[r2SCAN ΔSCF on r2SCAN+rVV10 geometries] bare hexagonal La2O3(0001), C atom (bonded to H and 2 C; one of 3 alike) of intact adsorbed pyridine, coverage 0.83 per nm² (remark: not checked against measurements; a little less sure, as it converged slowly): C 1s core-electron binding-energy shift relative to C bonded to H and 2 C in pyridine vapor, mean over 3 such atoms = -0.49 eV, final-state (screening) part of the C 1s shift (relative to C bonded to H and 2 C in gaseous pyridine, a mean over 3 such atoms) = -1.30 eV
[PW6B95-D3(BJ)//ωB97X-D3(BJ)] gas-phase formation of ReClF5 and AlCl2F from ReF6 and AlCl3 via ligand exchange (remark: not checked against measurements; strong spin-orbit coupling is left out): enthalpy of reaction at 298 K = -19.8 kJ/mol
[rev-vdW-DF2] the reaction 5 Mo(CO)6(g) + 6 SiH3Cl(g) → Mo5Si3(s) + 3 SiCl2(g) + 30 CO(g) + 9 H2(g) (remark: this method missed its lab check, putting depositions too far uphill): electronic energy of reaction = 25.67 eV, reaction free energy ΔG(T = 200 °C, pi = 1 bar for each gas) = 3.25 eV, reaction free energy ΔG(T = 300 °C, pi = 1 bar for each gas) = -0.99 eV, reaction free energy ΔG(T = 400 °C, pi = 1 bar for each gas) = -5.19 eV
[rev-vdW-DF2] hydroxylated α-cristobalite SiO2(101) (single silanols, 4.9 OH/nm²), band of the antisymmetric C-H stretch of CH3 bonded to N (the lower in wavenumber of 2 such; 4 modes per cell) at the reacting site after the step O-SiMe3* + SiH(NMe2)3 → O-SiH(NMe2)2* + SiMe3(NMe2) (earlier: SiMe3(NMe2) binds at O-H and loses NMe2 as HNMe2), in-plane cell area of 1.6 nm² (remark: such values missed their lab check in r2SCAN+rVV10; the product may have lower forms): harmonic vibrational frequency (intensity-weighted average) = 2931 cm⁻¹
[r2SCAN+rVV10] initially bare monoclinic WO3 (001) surface at a HF coverage of 5.5 nm⁻², surface area of 1.08 nm² per cell: mean Bader charge per added hydrogen atom bonded to 1 O = 0.68 e, mean bonded H-O interatomic distance, added H attached to 1 O = 1.011 Å
[r2SCAN ΔSCF on r2SCAN+rVV10 geometries] clean Co(0001), Cl atom (in AlCl2; bonded to Al, and to 3 Co of the surface) of the adsorbed product of the step AlCl3 → AlCl2* + Cl*, surface concentration Γ = 1.19 nm⁻² (remark: not checked against measurements; the product may have lower forms): Cl 2p3/2 binding energy shift relative to Cl bonded to Al in gas-phase AlCl3 (work function of the adsorbate-free surface added) = -2.32 eV, Cl 2p3/2 BE shift, initial-state part (adsorbate-free surface WF added, reference: Cl bonded to Al in gas-phase AlCl3) = 1.01 eV, electronic relaxation part of the work-function-corrected chlorine 2p3/2 XPS shift vs. Cl attached to Al in AlCl3 vapour (Φ of the adsorbate-free surface added) = -3.33 eV
[HISS] zincblende ZnSe in F-43m, tin incorporated on the zinc sublattice (Sn(Zn)), total spin moment of 0 μB in the +2 charge state and 1 μB in the +1 charge state (remark: this method missed its lab check): (+/2+) double donor level above the valence band = 1.53 eV, (+/2+) double donor level below the conduction band = 1.33 eV
[HSE06 on r2SCAN geometries] S-substituted 4H-SiC (P63mc, 2.78% of Si atoms replaced, dopant density 1.3×10²¹ cm⁻³), q = 0 dopants repeated periodically, hexagonal site bonded to 4 C, r2SCAN lattice constants of the undoped host, Cₛ site symmetry, spin-orbit omitted (remark: not checked against measurements): calculated band gap Eg of the undoped host = 3.137 eV
[r2SCAN+rVV10] Al/β-Si3N4(0001) (single adatom, clean surface) (remark: this method missed its lab check on metal adatoms; it lies within the top layers, so is no ordinary adatom; the surface is metastable, as it has a lower form): adsorption energy relative to the free atom (negative = bound) = -5.184 eV
[hybrid DFT (HSE06)] MgO in Fm-3m, Re on Mg's site, in its lowest form at each charge (remark: the supercell may bias an open shell's anisotropy; not checked against measurements): change in defect formation energy at -1.5% volumetric strain under hydrostatic deformation, charge state +2, Fermi level at the VBM = 96 meV, change in defect formation energy at +1.5% volumetric strain under hydrostatic deformation, charge state +2, Fermi level at the VBM = -91 meV, formation energy relative to the unstrained crystal at -2% biaxial strain in the (001) plane, most stable orientation, defect charge +2, Fermi energy at the valence band edge = 282 meV, formation energy relative to the unstrained crystal at +2% biaxial strain in the (001) plane, most stable orientation, defect charge +2, Fermi energy at the valence band edge = -108 meV, formation enthalpy change of the defect in charge state +2 with uniaxial loading along [110] to -1% strain, preferred orientation, Fermi energy at the valence-band edge = 106 meV, formation enthalpy change of the defect in charge state +2 with uniaxial loading along [110] to +1% strain, preferred orientation, Fermi energy at the valence-band edge = 50 meV
[PBEsol on HSE06 geometries] monoclinic Ga2O3, indium–oxygen complex (In(Ga)–O(i)), charge -1, spin 1/2, on the Ga site with 6 O at a mean 2.00 Å, about C1 symmetry, nucleus: Ga with 5 O at 1.85 to 2.10 Å, 2.1 Å from the atom with the most spin, mean of 2 alike (remark: this charge is never the stable one; the isotropic part lacks core polarization): ⁶⁹Ga isotropic hyperfine coupling = -59.5 MHz, ⁶⁹Ga anisotropic hyperfine parameter b (A∥ = a + 2b) = -0.85 MHz
[DFT (r2SCAN)] HfO2 in Pca2_1, nitrogen–scandium complex (N(O)–Sc(Hf)), most stable configuration of each charge state (remark: not checked against measurements): trace of the relaxation volume tensor for q = +1, EF at the VBM = 4.5 Å³, charge-state +1 relaxation volume, Fermi level pinned to the conduction band edge = 6.3 Å³
[r2SCAN+rVV10] adsorbate-free (1-102) surface of alpha-phase Al2O3, etch step SF4(g) → F (on 1 Al) + SF3 (on 1 O) (SF4 breaking its S-F bond), simulation cell of 1.22 nm²: calculated E_gap (thin slab, incl. surface states, before reaction) = 4.77 eV, calculated energy gap Eg of the thin slab with its surface states after reaction, before product desorption = 3.95 eV
[harmonic transition-state theory on optB88-vdW//rev-vdW-DF2] reaction HI* → H* + I* on Ru(0001) precovered with 3.1 Me-amd per nm², 1.59 nm² cell, Me-amd: N,N'-dimethylacetamidinate (remark: the same calculation in rev-vdW-DF2 missed its lab check on clean surfaces' barriers; the saddle is mainly another motion than the bond's breaking): base-10 logarithm of the forward reaction rate constant in s⁻¹ at 200 °C = 7.9, base-10 logarithm of the forward reaction rate constant in s⁻¹ at 300 °C = 8.7, base-10 logarithm of the forward reaction rate constant in s⁻¹ at 400 °C = 9.2, log10 kb (s⁻¹ per site, unit coverages) at 300 °C = -9.0
[rev-vdW-DF2] BHOC(CF3)(CHC(CF3)(O))* → BOC(CF3)(CHC(CF3)(O))* + H* on Ir(100) (remark: not checked against measurements): reaction energy E_rxn, non-interacting separate adsorbates = -0.85 eV
[PBEsol on HSE06 geometries] cubic Y2O3 in Ia-3, N on O's site next to N on O's site, charge +2, spin 1, about C2 symmetry, nucleus: O with 4 Y at 2.20 to 2.35 Å, 4.61 Å from the atom with the most spin, mean of 2 alike: isotropic part of the ¹⁷O hyperfine tensor = -1.21 MHz, A_dip(¹⁷O) (A∥ = A_iso + 2A_dip) = -0.46 MHz, e²qQ/h for ¹⁷O = -0.77 MHz, spin density integrated over the atom's Voronoi cell = 0.006 electrons
[binary-encounter-Bethe (BEB) theory on G0W0 levels//ωB97X-D3(BJ)] gaseous GaS, name: gallium monosulfide (remark: not checked against measurements): electron collisional ionisation rate coefficient in a Maxwellian plasma with kT_e = 2 eV = 5.2e-16 m³/s, electron collisional ionisation rate coefficient in a Maxwellian plasma with kT_e = 3 eV = 3.4e-15 m³/s, electron collisional ionisation rate coefficient in a Maxwellian plasma with kT_e = 5 eV = 1.8e-14 m³/s, electron collisional ionisation rate coefficient in a Maxwellian plasma with kT_e = 10 eV = 7.2e-14 m³/s
[r2SCAN + Landauer transport] Ta substituting for Al at the Σ3 (111)[1-10] symmetric tilt grain boundary in CsCl-type RuAl, 1.62 solute atoms per nm² (remark: this method missed its lab check on pure metals' clean boundaries; the solute hardly binds there; the solute's site lies off the boundary plane; may not be converged): segregation-induced change in GB specific resistance = -0.11 fΩ m², area-specific resistance = 1.40 fΩ m², mean electron reflection probability = 66.0 %, specific Landauer conductance (per unit area) = 0.4719 ×10¹⁵ S/m²
[PBEsol on HSE06 geometries] 4H-SiC, ruthenium incorporated on the silicon sublattice (Ru(Si)), 4H polytype, charge +1, spin 1/2, on the hexagonal site of Si, about C1 symmetry, nucleus: Si with 4 C at 1.88 to 1.90 Å, 3.12 Å from the atom with the most spin (remark: sensitive to the k-mesh): spin density integrated over the atom's Voronoi cell = 0.015 electrons
[DFT (r2SCAN)] amorphous In-Ga-Zn oxide (In:Ga:Zn = 1:2:1), O atom (bonded to 2 In and 2 Ga; to 2 In and 1 Ga without the defect; 3.05 Å from the defect) at an O vacancy with two H 2.2 and 4.7 Å away (charge +2; as one H on metal and a hydroxyl; the missing O was bonded to 2 In, 1 Ga and 1 Zn; the metals nearest to the vacant site are Zn at 2.0 Å, Ga at 2.1 Å, In at 2.5 Å, In at 2.9 Å and Ga at 3.2 Å) (remark: such values missed their lab check; a learned potential made the glass): ¹⁷O quadrupolar coupling constant C_Q = -3.46 MHz, EFG asymmetry parameter η = 0.23
[r2SCAN+rVV10] clean Ta(110), reaction InMe3 → InMe2* + Me* (dissociative adsorption), A = 1.23 nm² per surface cell: zero-point vibrational contribution to the activation energy out of the adsorbed precursor state = -0.02 eV, ZPE correction to the apparent activation barrier, measured from the separated reactants = -0.07 eV, ΔZPE_ads before reaction = -0.06 eV, ZPE(product) − ZPE(separated reactants) = -0.05 eV
[DD-RSH-CAM] Al4Sb3As in P-43m, tungsten interstitial defect (W(i)), alloy with ordered site occupancies (remark: a lower state may be missing; this method missed its lab check on levels): emission FWHM at 300 K for hole capture in charge state 0 = 0.19 eV
[DFT (r2SCAN)] a-In–Ga–Zn–O with cation ratio In:Ga:Zn = 2:3:1, O atom (bonded to 1 Ga and 2 Zn; 2.69 Å from the defect) at interstitial H (charge +1; as a hydroxyl; nearest metals Ga at 2.3 Å, Zn at 2.5 Å, In at 2.6 Å, Ga at 3.0 Å and In at 3.2 Å) (remark: not checked against measurements; a learned potential made the glass; without the cell's charged background, about 0.2 eV higher per unit of positive charge; with the core hole its sign may differ): initial-state O 1s core-level binding energy shift relative to the O average in the defect-free film = -0.72 eV, initial-state O 1s core-level shift (CLS) from the same atom's binding energy in the pristine structure = 0.10 eV
[hybrid DFT (HSE06)] BN in F-43m, vanadium incorporated on the boron sublattice, total spin moment of 1 μB in the +1 charge state and 2 μB in the 0 charge state (remark: such barriers missed their lab check, and real ones can be far lower): nonradiative hole capture barrier in the Marcus approximation, charge state 0 before capture = 0.92 eV